Computed values

Crystal; Space group; Case; lab value; Functional; Remark; Calculated band gap [eV]
monoclinic O6V2W; C2; collinear AFM, moments changing sign from one (110) plane to the next; -; r²SCAN; -; 0.23
monoclinic AgInSn2Te4; P2/m; biaxial ε_∥ = +3%, (100) plane; -; HSE06; -; 0.00
orthorhombic Cd2CuGaSe4; Pmn21; -; -; PBEsol; -; 0.18
monoclinic Pt2S5SeTi; Cm; +0.75% uniaxial strain parallel to [100]; -; mBEEF; -; 0.91
monoclinic AsGa3In2P4; Cm; -; -; HSE06; -; 1.69
rhombohedral fluorine; R-3m; at p = 6 GPa; -; HSE06+D3; doubtful: two programs disagree under rVV10; 5.41
orthorhombic CoPd5Pt6; Cmmm; -; -; PBEsol+DMFT; -; 0.00
orthorhombic selenium; C2221; -; Se (P3121): band gap 1.8 eV (0 K); HSE06+D3(BJ); -; 1.62